Cl8Cu2RbZr [P-1] was studied in r2SCAN+rVV10, where its net magnetization equals 0.00 μ_B/atom. CoMg3Y4 [P4/mmm] was studied in r²SCAN, where its net magnetization equals 0.02 μ_B/atom. Within r²SCAN, Nb13V3 [Amm2] is found to have a net magnetization of 0.00 μ_B/atom. Within r2SCAN+U+rVV10, I4MgMn [C2/m] is found to have a net magnetization of 0.00 μ_B/atom. Within r²SCAN, F10Na4Pa [P4/m] is found to have a net magnetization of 0.00 μ_B/atom. Within r²SCAN, B7FeTa3 [Cmcm] is found to have a net magnetization of 0.00 μ_B/atom. O10PaPu4 [I4/m] was studied in r2SCAN+U, where its net magnetization equals 1.13 μ_B/atom. Within r²SCAN, FeNi2InC [P4/mmm] is found to have a net magnetization of 0.00 μ_B/atom. Within r²SCAN, SrCu7O12 [Im-3] is found to have a net magnetization of 0.00 μ_B/atom. Within r2SCAN+rVV10, ordered VSe1.5S0.5 [Pm] is found to have a net magnetization of 0.36 μ_B/atom. Within r²SCAN, CoFe7 [P4/mmm] is found to have a net magnetization of 2.53 μ_B/atom. Cr2InTe8V2 [Imm2] was studied in r2SCAN+rVV10, where its net magnetization equals 0.69 μ_B/atom. Ba4SnSb [I41/amd] was studied in r²SCAN, where its net magnetization equals 0.16 μ_B/atom. Rb2K3PuO6 [C2/m] was studied in r²SCAN, where its net magnetization equals 0.08 μ_B/atom. HfZrNi2Ge4 [P4mm] was studied in r²SCAN, where its net magnetization equals 0.14 μ_B/atom. FePt5Ti4 [P4/mmm] was studied in r²SCAN, where its net magnetization equals 0.04 μ_B/atom. At2OPa [R3m] was studied in r2SCAN+rVV10, where its net magnetization equals 0.25 μ_B/atom. gadolinium tungstate (Gd2W3O12) [Pbcn] was studied in r²SCAN, where its net magnetization equals 0.00 μ_B/atom. Within r²SCAN, GaTi2Zn [P4/mmm] is found to have a net magnetization of 0.00 μ_B/atom. CeSBr3 [C2/m] was studied in r2SCAN+U, where its net magnetization equals 0.20 μ_B/atom. Li3PuS3 [R-3] was studied in r²SCAN, where its net magnetization equals 0.71 μ_B/atom. Br9Cr2Cs3Li [P-3m1] was studied in r2SCAN+U+rVV10, where its net magnetization equals 0.47 μ_B/atom. Within r²SCAN, FeMn2V3 [P4/mmm] is found to have a net magnetization of 0.19 μ_B/atom. Rb2Sc2NpTe6 [C2/m] was studied in r2SCAN+rVV10, where its net magnetization equals 0.00 μ_B/atom. CsV(C2O4)2·6H2O [C2/m] was studied in r2SCAN+U+rVV10, where its net magnetization equals 0.06 μ_B/atom. Ba3Ir4Zn2 [C2/m] was studied in r²SCAN, where its net magnetization equals 0.11 μ_B/atom. F4H2Np [P2/m] was studied in r2SCAN+rVV10, where its net magnetization equals 0.43 μ_B/atom. Na3BiCr2S6 [C2/m] was studied in r²SCAN, where its net magnetization equals 0.50 μ_B/atom. InMn2Sc6 [Immm] was studied in r²SCAN, where its net magnetization equals 0.00 μ_B/atom. CuNi3 [Cmmm] was studied in r²SCAN, where its net magnetization equals 0.48 μ_B/atom. Within r2SCAN+U, V4O5F7 [P1] is found to have a net magnetization of 0.19 μ_B/atom. Within r2SCAN+U+rVV10, Cl7Fe2Rb2 [C2/m] is found to have a net magnetization of 0.00 μ_B/atom.